Co7Ni2Y3 in R-3m | DFT-r2SCAN | density of states at the Fermi level 0.87 per eV per atom